Crystal & Case & Method & Remark & Result \\
\hline
low-density amorphous InGaZnO$_{4}$ (5.53 g/cm³) & In atom (bonded to 6 O; to 5 O without the defect; 2.61 Å from the defect) at interstitial H (charge +1; as a hydroxyl; nearest metals In at 2.5 Å, Zn at 2.6 Å, In at 2.6 Å, Zn at 2.7 Å and Ga at 2.9 Å) & LAK on r2SCAN geometries & such values missed their lab check, which had only other elements; a learned potential made the glass; includes a lasting rearrangement of the glass & quadrupole coupling C_Q of ¹¹⁵In 184 MHz \\
gaseous WF5 & name: tungsten pentafluoride & binary-encounter-Bethe (BEB) theory on Hartree-Fock orbitals with an ωB97M-V threshold & not checked against measurements; Hartree-Fock's electronic state may differ from DFT's & electron-impact ionization rate coefficient (Maxwellian electrons, kT = 2 eV) 4.3e-17 m³/s; electron-impact ionization rate coefficient (Maxwellian electrons, kT = 3 eV) 3.8e-16 m³/s; electron-impact ionization rate coefficient (Maxwellian electrons, kT = 5 eV) 3.5e-15 m³/s; electron-impact ionization rate coefficient (Maxwellian electrons, kT = 10 eV) 2.8e-14 m³/s \\